Computed values

- (110)-oriented CuNi2Co surface [Pmm2], 4.0 Å film: PBEsol total magnetic moment per atom 0.8 μB/atom
- CoPdOS [R3m], F(O) defect, 1 in 7: PBEsol N(E) within ~0.4 eV of E_F 0.462 states/eV per atom